DFT results

Q: What does r2SCAN+rVV10 give for the reaction SiH2Cl2 → SiH2Cl* + Cl* (dissociative adsorption) on bare α-Al2O3(0001) (periodic cell with a 1.37 nm² cross section)?
A: The Si-O distance at the transition state (a bond that the reaction forms) is 2.12 Å, the Cl-Al distance at the transition state (a bond that the reaction forms) is 2.28 Å and the Si-Cl distance at the transition state (a bond that the reaction breaks) is 2.19 Å.